formula, space group, case, method, result
Al4P2AsSb, "Pmm2, orthorhombic", (010) plane strained biaxially by -3%, DFT (PBEsol), lowest optical phonon frequency at Γ (imaginary shown as negative) 64.41 1/cm
chromium titanium nitride CrTiN2, "P4/mmm, tetragonal", +2.4% [001] uniaxial strain, r2SCAN meta-GGA, magnetization M 0.6 μ_B/atom
HfAu intermetallic, "Pm-3m, cubic", -, DFT (PBEsol), Fermi-surface average of vF 3.767 10⁵ m/s
B2S2Te, "I41md, tetragonal", -3.6% [110] uniaxial strain, DFT (PBE), E_strain 9.213 meV per atom; applied uniaxial stress (σ > 0 for tension) -4.870 GPa